Computed values

- CePtAl4Ge2 [R-3m], (10-14) surface, ending in Al over Al and Ge: DFT (r2SCAN) γ_surf 0.97 J/m2
- PdSi3P4 (102) surface [I-42m], terminated by PdSi3P4 over PdSi3P4: DFT (r2SCAN) γ_surf 0.62 J/m2
- Y2Rh2In3 [C2/m], (31-1) surface, ending in Rh over Y: DFT (r2SCAN) γ_surf 1.03 J/m2
- LiGaBr4 (001) surface [P21/c], terminated by Br over Br and Li: r2SCAN+rVV10 γ_surf 0.13 J/m2
- SrCaZnSbAs (010) surface [Cmc21], terminated by Sr over As: r2SCAN+rVV10 γ_surf 0.97 J/m2
- Ba4CoNbO8 (111) surface [Cmmm], terminated by O over 2 Ba: r2SCAN+U γ_surf 0.84 J/m2
- Nb2Cr2C3 (001) surface [C2/m], terminated by Cr over C: DFT (r2SCAN) γ_surf 2.10 J/m2
- Ba2Hf3O8 [C2/m], (110) surface, ending in O over O and Ba: DFT (r2SCAN) γ_surf 0.95 J/m2